First-principles data

Mg2Au3Hg4 (C2/m) by PBEsol => E_f -0.21 eV atom⁻¹
Pb₄SnTe₅ (#139), (100)-oriented surface, 4.5 Å film by HSE06 => calculated band-gap energy 1.43 eV; vs lab value: Pb0.8Sn0.2Te (alloy, Fm-3m): band gap = 0.21 eV (300 K, p-type, electrolyte contact, near-surface region, capacitance-voltage extrapolation)
KCrC₄H₄O₁₀ (#12), point defect Fᵢ (q = 0), 40-atom cell by r2SCAN => net μ_spin per cell 5 μB, highest spin magnetic moment among all atomic sites 2.547 μB
ScPS4, neutral S vacancy (site 2 of 4) in a sheet, 36-atom cell by BEEF-vdW (remark: doubtful) => E_vac − E_CBM 4.77 eV